## α-cristobalite SiO2(101) surface with 4.9 single silanol groups per nm², C atom (in C8H21HfN2O2; bonded to 3 H and N; one of 2 alike) of the adsorbed product of the step O-Hf(NEtMe)3* + glycol → O-Hf(NEtMe)2(OCH2CH2OH)* + HNEtMe (earlier: Hf(NEtMe)4 binds at O-H and loses NEtMe as HNEtMe), adsorption density 0.61 nm⁻²
r2SCAN on r2SCAN+rVV10 geometries results
remark: the product may have lower forms
Bader atomic charge q(C) in the electronic ground state: 0.41 e
Bader charge on core-ionised C, counting the hole's positive charge: -0.73 e
number of electrons gained by the adsorbate on core-hole formation from Bader analysis, which overestimates the charge transfer: 0.09

## clean (0001) surface of ruthenium, C atom (in C6H18HfN3; bonded to 3 H and N; C-N 1.45 Å; one of 5 alike) of the adsorbed product of the step Hf(NMe2)4 → Hf(NMe2)3* + NMe2*, adsorption density 0.99 nm⁻²
r2SCAN on r2SCAN+rVV10 geometries results
remark: the product may have lower forms; the hole is probably overscreened in this small cell; a charge-transfer final state, so the main line may lie higher
Bader charge on core-ionised C, counting the hole's positive charge: -0.77 e
number of electrons gained by the adsorbate on core-hole formation from Bader analysis, which overestimates the charge transfer: 0.79